According to ωB97M-V//ωB97X-D3(BJ), the gas-phase dissociation SiBr(NMe2)3⁻ → SiBr(NMe2)2 + NMe2⁻ (remark: not checked against measurements; the ion is at best metastable; a dipole-bound anion wouldn't show in this basis) has a ΔE of dissociation at 0 K of 3.06 eV. According to ωB97M-V//ωB97X-D3(BJ), the reaction HfF2(OH)⁺(g) → HfF2(g) + OH⁺(g) (remark: not checked against measurements; the spin-orbit correction may lower a closed shell slightly too much) has a ΔE of dissociation at 0 K of 11.00 eV. At the ωB97M-V//ωB97X-D3(BJ) level, the gas-phase dissociation WClBr3⁺ → WBr3 + Cl⁺ (remark: not checked against measurements) shows a ΔE of dissociation at 0 K of 8.77 eV. At the ωB97M-V//ωB97X-D3(BJ) level, [HSCH2CH2SH]⁻ (loose complex) → H⁻ + HSCHCH2SH in the gas phase (parent molecule: 1,2-ethanedithiol) (remark: not checked against measurements; the ion is at best metastable) shows a ΔE of dissociation at 0 K of 2.88 eV. At the ωB97M-V//ωB97X-D3(BJ) level, the gas-phase dissociation RhCp(CO)(N2)⁺ → Rh(CO)(N2) + Cp⁺ (remark: not checked against measurements) shows a ΔE of dissociation at 0 K of 4.51 eV. At the ωB97M-V//ωB97X-D3(BJ) level, the gas-phase dissociation InCp⁻ (rearranged) → In⁻ + Cp (remark: not checked against measurements; an atom's spin-orbit lowering may be too small; more diffuse functions might bind the anion more; the ion is at best metastable) shows a ΔE of dissociation at 0 K of 2.67 eV. At the ωB97M-V//ωB97X-D3(BJ) level, F atom loss from gas-phase SeHF⁻ to give SeH⁻ (remark: not checked against measurements) shows a ΔE of dissociation at 0 K of 2.31 eV. According to ωB97M-V//ωB97X-D3(BJ), the gas-phase dissociation HfOCl⁺ → HfCl⁺ + O (remark: not checked against measurements; spin-contaminated) has a ΔE of dissociation at 0 K of 6.65 eV. According to ωB97M-V//ωB97X-D3(BJ), the gas-phase dissociation Ni(dmap)⁺ → Ni + dmap⁺ (rearranged) (dmap: 1-dimethylamino-2-propoxo) (remark: not checked against measurements; the double hybrid and the other functionals disagree) has a ΔE of dissociation at 0 K of 2.09 eV. At the ωB97M-V//ωB97X-D3(BJ) level, the gas-phase dissociation InMe(NH2)2⁺ → InMe(NH2)⁺ + NH2 (remark: not checked against measurements; a structure keeps a stray imaginary mode) shows a ΔE of dissociation at 0 K of 1.20 eV. According to ωB97M-V//ωB97X-D3(BJ), ReO2Cl⁺ → Cl⁺ + ReO2 in the gas phase (remark: not checked against measurements) has a ΔE of dissociation at 0 K of 7.84 eV. At the ωB97M-V//ωB97X-D3(BJ) level, the gas-phase dissociation AlMe(PH3)⁻ → Al(PH3) + CH3⁻ (remark: not checked against measurements; more diffuse functions might bind the anion more; the ion is at best metastable) shows a ΔE of dissociation at 0 K of 2.82 eV.